{"formula": "Y₃Sc₃In₂N₈", "sg": "P2/m, #10", "xc": "WC", "mean electron effective mass [electron masses]": 0.27}
{"formula": "AgHS", "sg": "Aem2, #39", "case": "2D sheet, 1 layer", "xc": "HISS", "mean electron effective mass [electron masses]": 0.40}
{"formula": "FeWO₄Cl", "sg": "P4/nmm, #129", "xc": "r2SCAN meta-GGA", "remark": "not the ground state; doubtful", "mean electron effective mass [electron masses]": 1.62}
{"formula": "TiSn₄S₅Se₅", "sg": "Cm, #8", "xc": "r2SCAN+rVV10", "mean electron effective mass [electron masses]": 1.74}
{"formula": "HfSnPtSe₆", "sg": "R3, #146", "case": "2D sheet, 3 layers", "xc": "rVV10", "mean electron effective mass [electron masses]": 1.54}
{"formula": "Fr₂Zn₂Te₃", "sg": "C2/m, #12", "xc": "DFT (PBEsol)", "mean electron effective mass [electron masses]": 0.34}
{"formula": "NaLiZnTe2", "sg": "P3m1", "xc": "HSE06 hybrid DFT", "mean electron effective mass [electron masses]": 0.14}
{"formula": "AgSbS2", "sg": "Pnma", "xc": "DFT-LDA", "mean electron effective mass [electron masses]": 0.34}
{"formula": "BaCF", "sg": "C2/m, #12", "xc": "mBEEF", "mean electron effective mass [electron masses]": 0.94}
{"formula": "CaTlI3", "sg": "P21/m", "case": "sheet, 4 layers", "xc": "r2SCAN+rVV10", "mean electron effective mass [electron masses]": 0.94}
{"formula": "CuTaVO₆", "sg": "P1, #1", "xc": "r2SCAN meta-GGA", "remark": "not the ground state", "mean electron effective mass [electron masses]": 2.45}
{"formula": "SnGeSTe", "sg": "Pm, #6", "case": "2D sheet, 2 layers", "xc": "rVV10", "remark": "doubtful: the gap is so narrow that the bands may be inverted", "mean electron effective mass [electron masses]": 0.18}